Calculated properties

| crystal | space group | theory | result |
|---|---|---|---|
| AgBi6O4(PO4)4 | P-1 | r2SCAN | magnetisation 0.028 T |
| Ba2PdAu3Bi4 | P-4m2 | r2SCAN+rVV10 | calculated band gap 0.00 eV |
| Ca2ZrRuO6 | P21/c | r2SCAN | field gradient Vzz (Ca) -2.13 ×10²¹ V/m²; field gradient's asymmetry (Ca) 0.11; quadrupole coupling size (Ca) 2.10 MHz; highest NQR line (Ca) 0.449 MHz; field gradient Vzz (Zr) -1.96 ×10²¹ V/m²; field gradient's asymmetry (Zr) 0.88 |
| Sc2Au2Al | P4/mbm | r2SCAN | interband ε2 (0.5 eV) 51; interband ε2 (0.75 eV) 50; interband ε2 (1 eV) 40; interband ε2 (1.25 eV) 29; interband ε2 (1.5 eV) 25; interband ε2 (2 eV) 16 |